Computed values

When Sn₂HgSeTe₂ (C2) is calculated with PBEsol, the lattice constant a is 7.376 Å, the lattice constant b is 13.01 Å, the lattice constant c is 4.348 Å, the density is 7.606 g/cm³, the mean distance to the nearest neighbour is 2.962 Å and the mean distance from Hg to its 6 nearest neighbours is 3.052 Å. We ran r2SCAN on the (010) surface of WMo (Cmme) (4.5 Å film) and found that its mean distance to the nearest neighbour is 2.586 Å, its distance between the film's outermost nuclei is 2.097 Å and its shortest distance between two atoms is 2.545 Å. When neutral V_{Ga} in Sc₃RhGa₂ (P4/mmm) (24-atom cell) is calculated with r2SCAN, the largest shift of a host atom is 0.203 Å. When the (10-11) surface of Ti2N (P-31m) (6.5 Å film) is calculated with r2SCAN, the density of states within about 0.2 eV of the Fermi level is 0.784 states/eV per atom. When neutral Cᵢ in ZrCd₃ (Pm-3m) (32-atom cell) is calculated with GAM, the density of states within about 0.4 eV of the Fermi level is 0.632 states/eV per atom. We ran PET-OMAD-S (machine-learned potential) on neutral P_{Se} (site 6 of 6) in YTlP₂Se₆ (P2₁) (40-atom cell, from the pure elements) and found that its defect formation energy is 1.47 eV. We ran HSE06+D3(BJ) on a 2D form of PdNb₂S₄Se₂ (C2/m) (2 layers) and found that its theoretical band gap is 0.00 eV. When a (10-11)-oriented surface of Au₂Sn₃ (R-3c) (5.9 Å film) is calculated with LDA, the work function is 4.54 eV. When Sn_{As} in Cd₃AsI₃ (Pm) (1 in 4) is calculated with PBEsol (remark: doubtful), the net spin moment of the cell is 0.332 μB and the largest spin moment on one atom is 0.055 μB. When the (11-20) surface of BeZn2SeTe2 (P3m1) (6.1 Å film) is calculated with HISS, the theoretical smallest direct gap is 3.003 eV. When a neutral Si-on-Sn antisite in GeSi4C4Sn (I-4) (40-atom cell) is calculated with HSE06, the mean outward shift of the defect site's first shell of neighbours is -0.214 Å and the largest shift of a host atom is 0.215 Å. When Sr6Se2Te3S (Cm) is calculated with LDA, the hole mass (harmonic mean over directions) is 0.402 m_e. We ran r2SCAN on Ru₄AuAl₅ (P4/mmm) and found that its density of states within about 0.2 eV of the Fermi level is 0.498 states/eV per atom. We ran PBEsol on Ag_{Au} in AuCu₂ (P6₃/mmc) (8.33% Ag) and found that its density of states within about 0.4 eV of the Fermi level is 0.325 states/eV per atom. We ran HSE12s on Ag_{Ge} in beta-MoGe₂ (1 in 18) and found that its density of states within about 0.4 eV of the Fermi level is 0.315 states/eV per atom. When InGaAl₂P₄ (R3m) is calculated with PBE0, the theoretical widest gap near the Fermi level is 2.618 eV and the theoretical gap between filled and empty levels is 2.618 eV. We ran r2SCAN on Nb_{Al} (site 3 of 3) in Al₄CO₄ (Cmc2₁) (6.25% Nb) (remark: doubtful: differences from other cells or methods may come from unequal k-meshes, smearings or other settings) and found that its largest spin moment on one atom is 0.856 μB. When a (001)-oriented surface of TiW₂ (I4/mmm) (14.2 Å film) is calculated with PBEsol, the work function is 4.20 eV. We ran HSE06 on a (010)-oriented surface of Mo₂Si₃C₅ (Imm2) (15.3 Å film) and found that its density of states within about 0.2 eV of the Fermi level is 0.252 states/eV per atom. When a vanadium-for-niobium substitution in Ti₂NbZn (P4/mmm) (1 in 8) is calculated with r2SCAN, the density of states within about 0.4 eV of the Fermi level is 0.977 states/eV per atom. We ran r2SCAN on Ir substituting for Sn in Sn2TiO4 (P42/mbc) (1 in 8) and found that its lattice constant c is 6.092 Å, its mean distance from the doped site to its 3 nearest neighbours is 1.992 Å and its change in volume per atom is -2.233 %. We ran HISS on Ca₄CoNi₃O₄ (Fmmm) and found that its theoretical band gap is 0.00 eV. In the lab, undoped HInO2 (phase not stated) shows a band gap of 3.7 eV. We ran HISS on Cd substituting for In in HInO2 (P213) (1 in 8) and found that its theoretical widest gap near the Fermi level is 3.583 eV, its theoretical gap between filled and empty levels is 0.000 eV, its net spin moment of the cell is 1 μB and its largest spin moment on one atom is 0.195 μB. We ran HISS+SOC on the (100) surface of InAl4Sb5 (I-4) (19.7 Å film) and found that its electron affinity is 4.18 eV. We ran HISS on a (010)-oriented surface of GeSi₃C₃Sn (Amm2) (10.3 Å film) (remark: doubtful) and found that its density of states within about 0.2 eV of the Fermi level is 0.209 states/eV per atom. When a (110)-oriented surface of MgIrRhAl (F-43m) (10.7 Å film) is calculated with LDA (remark: doubtful: it includes the strain energy of another functional's geometry), the surface energy is 2.30 J/m2. We ran SevenNet-0 (machine-learned potential) on neutral Ir_{Y} (5-fold site) in Y₅Ir₃ (Cc) (32-atom cell, Y-rich) and found that its defect formation energy is 3.36 eV. We ran PBEsol on Pt₄CuSn (C2/m) and found that its volume is 15.3 Å³/atom. We ran PBEsol on the (110) surface of MnPt2Al (P4/mmm) (4.0 Å film) (remark: not the ground state) and found that its net moment is 1.10 μB/atom. When a (100)-oriented surface of HfGeTe (P4/nmm) (5.8 Å film) is calculated with SevenNet-l3i5 (machine-learned potential), the surface energy is 1.07 J/m2. When the (100) surface of KSnH (Ama2) (14.0 Å film) is calculated with HSE06, the distance between the film's outermost nuclei is 11.69 Å and the shortest distance between two atoms is 1.800 Å. When a neutral Al-on-Sc antisite in Sc2Zn3Al (P63/mmc) (36-atom cell) is calculated with r2SCAN, the mean outward shift of the defect site's first shell of neighbours is 0.000 Å and the largest shift of a host atom is 0.107 Å.